Calculated properties

Calculations on Si substituting for Ge in simple cubic Ge [Pm-3m] (1 in 32) with GGA-PBEsol (remark: doubtful: it includes the strain energy of another functional's geometry) yield a substitution energy of 0.34 eV.